Simulation summary

1. Pd<sub>2</sub>Tl<sub>3</sub> (P-3m1): HSE06 hybrid DFT volume 22.2 Å³/atom